Calculated properties

At the DFT (r2SCAN) level, an O atom (bonded to 2 In and 1 Ga; 3.78 Å from the defect) at interstitial H (charge -1; as a hydroxyl; nearest metals Ga at 2.5 Å, Ga at 2.6 Å, In at 2.6 Å, Ga at 2.8 Å and In at 2.8 Å) in amorphous oxide of In and Ga in the atomic ratio 1:2 (remark: not checked against measurements; a learned potential made the glass; metals trap two of the electrons, and in HSE06 such forms are almost never as stable as charge +1; includes a lasting rearrangement of the glass; without the cell's charged background, about 0.2 eV higher per unit of positive charge; with the core hole its sign may differ) shows an initial-state O 1s binding-energy shift (relative to its element's mean in the defect-free film) of -0.26 eV and an initial-state O 1s binding-energy shift (relative to the same atom without the defect) of -0.12 eV.
At the LAK on r2SCAN geometries level, an In atom (bonded to 6 O; 3.29 Å from the defect) at an O vacancy with two H 4.3 Å away (charge 0; as two H on metals; the missing O was bonded to 4 In; the metals nearest to the vacant site are In at 2.2 Å, In at 2.7 Å, In at 2.7 Å, In at 2.9 Å and Zn at 3.0 Å) in amorphous oxide of In and Zn in the atomic ratio 1:2 (remark: such values missed their lab check, which had only other elements; a learned potential made the glass; includes a lasting rearrangement of the glass) shows a quadrupole coupling C_Q of ¹¹⁵In of -221 MHz.
At the ωB97M-V/SMD//B3LYP-D4 level, Si-Si oxidation in SiHF2-SiH3 (Si cluster model) by aqueous H2O2 + HCl (3 additional explicit water molecules, 1 M preassociated etchant, stepwise oxidation) (remark: this method missed its lab check) shows an electronic energy of the reactant complex relative to the separated reactants of -30.5 kJ/mol, an electronic energy of the first transition state relative to the separated reactants (Si-O forms and H transfer) of -4.8 kJ/mol, an electronic energy of the intermediate relative to the separated reactants (adduct) of -5.2 kJ/mol, an electronic energy of the second transition state relative to the separated reactants (2 Si-O bonds form, Si-Si breaks, O-O breaks and H transfer) of 23.6 kJ/mol and an electronic energy of the product complex relative to the separated reactants of -591.4 kJ/mol.
According to transition-state theory on HSE06-D3(BJ)//r2SCAN+rVV10, the reaction N-H* + SiCl4 → N-SiCl3* + HCl (first ligand exchange) on β-Si3N4(0001) surface with 6.0 NH2/nm² and 6.0 NH/nm² (1.50 nm² supercell) (remark: r2SCAN+rVV10 missed its lab check on barriers; a lower path may exist) has a log10 of the rate of crossing the barrier in s⁻¹ (from the gas at 1 Torr, per free site, 100 °C) of 3.2, a log10 of the rate of crossing the barrier in s⁻¹ (from the gas at 1 Torr, per free site, 200 °C) of 2.7, a log10 of the rate of crossing the barrier in s⁻¹ (from the gas at 1 Torr, per free site, 300 °C) of 2.4 and a log10 of the rate of crossing the barrier in s⁻¹ (from the gas at 1 Torr, per free site, 400 °C) of 2.2.
At the r2SCAN ΔSCF on r2SCAN+rVV10 geometries level, a surface Al atom (bonded to 3 O and H; 0.3 Å above the adsorbate-free surface's top heavy atom) beside intact adsorbed BH3 on bare α-Al2O3(0001) (coverage 0.73 per nm²) (remark: its lab check passed, but had no case like this; its calibration, in a metal, may not carry over) shows a core-level Al 2p3/2 binding energy (from the vacuum level of the adsorbate-free surface, calibrated to one measured line) of 78.96 eV.
According to rev-vdW-DF2, the band of the O-H stretch of hydrogen-bonded OH bonded to Si (one mode per cell) at the reacting site before the step O-Ru(C5H5)* + HCOOH → O-Ru(O2CH)* + CpH (earlier: RuCp2 binds at O-H and loses Cp as CpH) on (101)-oriented alpha-cristobalite SiO2 with 4.9 Q3 Si-OH surface sites per nm² (1.6 nm² surface cell) has a mean length of the stretching bonds of 0.990 Å.
According to PW6B95-D3(BJ)//ωB97X-D3(BJ), Sb(N(CH3)2)3 + O → Sb(CH3NCH2)(N(CH3)2)2 + OH (gas-phase abstraction) (remark: the same calculation in ωB97M-V missed its lab check on activation energies; the saddle lies below the separated products) has an activation enthalpy at 298 K (from separated reactants, triplet path) of -136.3 kJ/mol.
At the LAK ΔSCF on r2SCAN geometries level, a hydroxyl's O at interstitial H (charge +1) in amorphous In-Ga-Zn oxide (In:Ga:Zn = 2:2:1) (remark: a learned potential made the glass; without the cell's charged background, about 0.2 eV higher per unit of positive charge; some sites include a lasting rearrangement of the glass) shows a core-level O 1s binding-energy shift (relative to its element's mean in the defect-free film, mean over 33 sites) of 1.50 eV, a core-level O 1s binding-energy shift (relative to its element's mean in the defect-free film, lowest of 33 sites) of 0.42 eV and a core-level O 1s binding-energy shift (relative to its element's mean in the defect-free film, highest of 33 sites) of 2.38 eV.